Computed values

AM05 predicts that HfZr2NbTi4Si8 (#25) (remark: doubtful: it includes the strain energy of another functional's geometry) has a mixing energy relative to Zr3NbTi4Si8 and Hf3NbTi4Si8 in the Pmm2 structure of 0.734 meV/atom.